When Y3Cu2Ga (space group P-3m1) is calculated with r2SCAN, the E_f is -0.37 eV atom⁻¹. When C12H7O3F (space group P-1) is calculated with G0W0 with the Bethe-Salpeter equation (from r2SCAN), the calculated Eg^opt (G0W0+BSE) is 3.84 eV, the lowest direct exciton energy (G0W0+BSE) is 3.84 eV, the calculated excitonic binding energy entering the optical bandgap is 1.31 eV and the S1 exciton binding energy on the G₀W₀ band structure is 1.31 eV. Measurements on V2O3 (corundum, R-3c) find a density of 4.87 g/cm³ (given as specific gravity). When V2O3 (space group Ibca) is calculated with r2SCAN+U, the D_calc is 4.78 g/cm3 and the energy relative to competing phases is -46 meV atom⁻¹. We ran r2SCAN+DMFT at 600 K with a fixed double counting, paramagnetic on Fe7Ga (space group I4/mmm) and found that its DMFT spectral gap in the paramagnetic state is 0.0 eV, its maximum root-mean-square z component of the instantaneous local moment in DMFT is 2.60 μB and its largest screened local moment along one axis from paramagnetic DMFT is 2.30 μB. We ran r2SCAN on K2Fe5Se5 (space group I4/m) and found that its E_f is -0.66 eV atom⁻¹. We ran the RPA on the volume (on r2SCAN's orbitals) on rubidium lithium molybdate (space group P6_3) and found that its volume in the random-phase approximation is 17.80 Å^3/atom. We ran optB86b-vdW on SbSe (space group P-3m1) and found that its D_calc is 5.99 g/cm3, its energy relative to competing phases is 2 meV atom⁻¹ and its DOS(EF) is 0.04 per eV per atom. We ran r2SCAN on AlV3O9 (space group C2/c) and found that its D_calc is 2.84 g/cm3, its energy relative to competing phases is 7 meV atom⁻¹ and its atomisation energy per atom is 5.97 eV atom⁻¹.